| compound | symmetry | case | functional | net atomic charge of C from Bader analysis, defect charge state -3 [e] |
|---|---|---|---|---|
| Al7BN8 | Cm | C on Al's site, an ordered alloy, on the 4b site with 4 N neighbours at a mean 1.90 Å | r2SCAN | -0.58 |